{"compound": "clean Ge(100)-p(2×2) with buckled dimers", "system": "reaction SiH4 → SiH3* + H*, supercell area of 1.28 nm²", "method": "r²SCAN+rVV10", "dTS(Si–Ge) of the bond formed in the reaction [Å]": 2.72, "dTS(H–Ge) of the bond formed in the reaction [Å]": 1.69, "dTS(Si–H) of the bond cleaved in the reaction [Å]": 1.75, "lower bound on the saddle-point imaginary frequency [cm^-1]": 251, "zero-point correction to the activation energy measured from the separated reactants [eV]": -0.03}
{"compound": "adsorbate-free Si(001)-(2×1)", "system": "reaction SiHCl3(g) → SiCl3* + H* (dissociative adsorption) at the two atoms of one dimer (bare Ge and bare Ge), surface supercell of 2.36 nm²", "method": "r²SCAN+rVV10", "transition-state interatomic distance of the Si–Ge bond made in the reaction [Å]": 2.80, "transition-state interatomic distance of the H–Ge bond made in the reaction [Å]": 1.81, "TS bond length of the Si–H bond that is cleaved [Å]": 1.61, "lower bound on the imaginary mode frequency at the first-order saddle point [cm^-1]": 95}
{"compound": "otherwise H-covered Si0.75Ge0.25(001)-2×1, strained to the lattice of Si (−1.0%)", "system": "reaction SiH2Cl2(g) → SiH2Cl* + Cl* (dissociative adsorption) at the two atoms of one dimer (bare Ge and bare Ge), 2.36 nm² cell", "method": "r²SCAN+rVV10", "remark": "one random arrangement of the alloy", "transition-state interatomic distance of the Si–Ge bond made in the reaction [Å]": 2.64, "transition-state interatomic distance of the Cl–Ge bond made in the reaction [Å]": 2.39, "TS bond length of the Si–Cl bond that is cleaved [Å]": 2.33, "lower bound on the imaginary mode frequency at the first-order saddle point [cm^-1]": 90}